trigonal SiN (P-3m1); DFT (r2SCAN); volume 12.6 Å³ per atom
hexagonal Mn2AsTe (P-6m2); DFT (r2SCAN); net magnetic moment 0.00 μB per atom